SiH2Cl* on Si/Ti-terminated Ti5Si3(0001) was studied in r2SCAN+rVV10//rev-vdW-DF2 (remark: the same calculation in rev-vdW-DF2 missed its lab check; run without spin, with rev-vdW-DF2's change with spin added; the program warned about an electronic state), where its formation energy referenced to gas-phase SiH4, HCl and H2 equals -3.28 eV.
The reaction [C2H3O2]* + TiCl4 → Cl* + [C2H3O2]TiCl3 at a full inhibitor layer of acetic acid (bound by AcOH + OH* → C2H3O2* + H2O; 3.4 per nm²), less one molecule per cell, on OH-terminated amorphous SiO2 (4.1 OH nm⁻²) (1.45 nm² cell) was studied in optB88-vdW//r2SCAN+rVV10 (remark: not checked against measurements; one patch of a glass that a learned potential made; the slab has a lower form), where its reaction energy from the separated reactants to the adsorbed products equals -0.69 eV and its overall energy change of reaction from isolated reactants to isolated products equals 0.39 eV.
The Si_C defect in rock-salt TiC was studied in GGA-PBEsol (remark: not checked against measurements), where its ΔE_f at a hydrostatic volume change ΔV/V_0 = -1.5% equals 268 meV, its ΔE_f at a hydrostatic volume change ΔV/V_0 = +1.5% equals -262 meV, its change in defect formation energy at -2% biaxial strain in the (001) plane equals 586 meV, its change in defect formation energy at +2% biaxial strain in the (001) plane equals -514 meV, its formation energy relative to the unstrained crystal at -1% strain under [100] uniaxial stress equals 117 meV and its formation energy relative to the unstrained crystal at +1% strain under [100] uniaxial stress equals -108 meV.
Within GGA-PBEsol, a supported Ru_5 cluster on θ-TaN(0001) terminated by a complete NH layer at the next N positions (lowest form found, unreacted with the surface) (remark: the same calculation in r2SCAN+rVV10 missed its lab check; an idealized termination) is found to have a binding energy per atom relative to isolated adatoms (positive = bound) of 1.23 eV, an energy per atom relative to the bulk metal of 2.87 eV and a cluster binding energy per atom with respect to atoms in vacuum (> 0 if bound) of 4.89 eV.
[Cu(C5H7O2)(OH)]− in water (T-shaped, singlet, ligand bound by 2 carbonyl O; ligand, in any protonation state: acetylacetonate) was studied in ωB97M-V/SMD//B3LYP-D4 with no outer waters, where its HOMO energy equals -7.701 eV, its ε_LUMO (orbital may be diffuse) equals 0.901 eV, its Gibbs energy of solvation in a continuum solvent equals -272.5 kJ mol⁻¹ and its μ (center-of-mass origin) equals 10.51 D.
gaseous MnCl(CO)2⁻ (quartet, anion of: dicarbonylchloromanganese) was studied in r2SCAN-D4//ωB97X-D3(BJ) (remark: the doublet is spin-contaminated, so the true gap may differ much; a ground state's spin is unsure), where its E_el(doublet) − E_el(quartet) equals -0.12 eV.
the gas-phase reaction MgClI⁻ → MgI + Cl⁻ was studied in ωB97M-V//ωB97X-D3(BJ) (remark: not checked against measurements), where its ΔE of dissociation at 0 K equals 2.27 eV.
a polar o-phase (Pca21) Hf0.5Zr0.5O2 (001) film with 4 layers of metal ions and vacuum on both sides (polar axis c, Hf and Zr in alternate planes, with 1 × (F⁻ added on the positive face and O replaced by F on the negative face) per 26 Å² cell) was studied in one-shot HSE06 on r2SCAN+rVV10 orbitals and geometries (remark: not checked against measurements; the k-mesh can miss a band edge), where its bulk-referenced electron affinity (positive polarization face) equals 1.85 eV and its E_ea relative to the bulk conduction-band edge (negatively polarised face) equals 2.87 eV.